Calculated properties

compound & space group & lab value & theory & calculated VBM–CBM gap [eV] \\
\hline
gamma-S & - & S (Fddd): band gap 2.65 eV (298 K) & HSE06 hybrid DFT & 3.11 \\
Ba3CeMnS6 & R-3c & - & HSE06 hybrid DFT & 1.10 \\